Computed values

[HSE12] Co2Mo2W (I4mm, no. 107): net magnetization = 0.49 μ_B/atom
[WC] PdNi (P3m1), (11-20) surface, 7.9 Å film: net magnetization = 0.53 μ_B/atom
[GGA-PBEsol] Mn3Sn, (10-10) film, about 9 Å thick, with Pb for the outermost Sn (remark: doubtful): net magnetization = 0.80 μ_B/atom
[HSE] AgBr3Cl3CsRu (P1, no. 1): net magnetization = 0.22 μ_B/atom